formula & space group & functional & computed VBM–CBM gap [eV] \\
\hline
La2Pt2Mg & P4/mbm & r2SCAN meta-GGA & 0.00 \\